PBEsol run on ordered In₀.₅Al₀.₅As₀.₅Sb₀.₅ (P3m1, #156), +1.5% biaxial strain in the (10-10) plane finished: minimum optical phonon frequency ω_min at the Γ point (imaginary modes negative) = 43.58 cm⁻¹
PBEsol run on Mo1 Se1 Te3 Zr1 (P3m1, #156) finished: calculated band-gap energy = 0.0 eV
GLLB-SC run on Ge2 Sb1 Sc1 Te5 (P3m1, #156) (remark: doubtful: the k-points may have missed a band edge, or a crossing of bands) finished: CBM effective mass = 0.60 m_0
r2SCAN run on Cu4Ag2GaSn (Amm2), -1% biaxial strain in the (010) plane finished: electronic DOS in a window of about ±0.2 eV centered on the Fermi energy = 0.253 states/eV per atom, strain energy = 0.748 meV/atom, mean in-plane stress (negative in compression) = -0.625 GPa
PBEsol run on Al2 As3 Ga1 (P3m1, #156) finished: minimum optical phonon frequency ω_min at the Γ point (imaginary modes negative) = 60.31 cm⁻¹
LDA (VWN) run on alpha-germanium monoselenide (Pnma, #62) finished: calculated band-gap energy = 0.6 eV [expt.: band gap = 1.16 eV (orthorhombic)]
revTPSS run on Li2 Nb1 O8 Ti3 (R3̄m, #166) finished: electronic DOS in a window of about ±0.4 eV centered on the Fermi energy = 0.417 states/eV per atom
PBEsol run on cubic sodium thioantimonate, -1% uniaxial strain along [111] finished: minimum optical phonon frequency ω_min at the Γ point (imaginary modes negative) = 63.74 cm⁻¹, average electronic part of the relative permittivity = 5.085, long-wavelength refractive index n∞ averaged over polarisation directions = 2.255
PBEsol run on PdPtAsI, sheet, +1% biaxial strain in its plane finished: electronic DOS in a window of about ±0.2 eV centered on the Fermi energy = 0.388 states/eV per atom, strain energy = 2.331 meV/atom, mean in-plane stress (σxx + σyy)/2 (negative in compression) = 1.186 N/m
GFN1-xTB (tight binding) run on indium(III) phosphide (P6̄m2, #187) finished: Hill shear modulus = 37.21 GPa, Hill Young's modulus EH = 97.85 GPa, total energy per atom referenced to the wurtzite (B4) structure = 157.7 meV/atom [expt.: InP (F-43m): shear modulus = 34 GPa, Young's modulus = 89 GPa]
PBE run on NiMn2S4 (Fd-3m) finished: electronic DOS in a window of about ±0.4 eV centered on the Fermi energy = 0.528 states/eV per atom, spin polarisation near the Fermi level = -13.28 %, maximum local spin moment = 2.620 μB
PBE run on Co2 Ni2 Si3 V1 (Pm, #6) finished: heat of formation = -0.4 eV atom⁻¹
PBEsol run on Sc3Ge2N3O4 (I-4m2) finished: calculated band-gap energy = 1.4 eV
SevenNet-0 (machine-learned potential) run on Ag4 As1 Bi1 Sr1 (R3m, #160) (remark: without LO-TO splitting) finished: highest Γ-point phonon frequency = 136 cm⁻¹
PBEsol run on GeSi2O6 (C2), +2.4% uniaxial strain along [001] finished: CBM effective mass = 0.52 m_0
r2SCAN run on CaMnO3 (Pm-3m), at 2.5 GPa finished: magnetic moment per atom = 0.0 μB/atom